| formula | symmetry | theory | volume [Å³ per atom] |
|---|---|---|---|
| Ga2SiSe | I-42d, no. 122 | HSE | 23.4 |
| Nb3W4Mo | P4mm | GGA-PBEsol | 16.2 |
| YScPt | P-62m, no. 189 | PET-OMAD-S (machine-learned potential) | 21.8 |
| MgSc5Ni4 | P4/mmm | SevenNet-0 (machine-learned potential) | 17.4 |